Calculated properties

## CuAlSnSe4 in I-4
the RPA on the bulk modulus (on r²SCAN's orbitals) results
bulk modulus by the RPA: 42.3 GPa